First-principles data

CuGeSe7Y3 (P6_3, No. 173) by DFT (r2SCAN) => per-axis u_rms of Cu at T = 0 K 5.2 pm, per-axis u_rms of Cu at room temperature 12.4 pm, per-axis u_rms of Ge at T = 0 K 4.0 pm, per-axis u_rms of Ge at room temperature 8.8 pm, per-axis u_rms of Se at T = 0 K 4.3 pm, per-axis u_rms of Se at room temperature 9.5 pm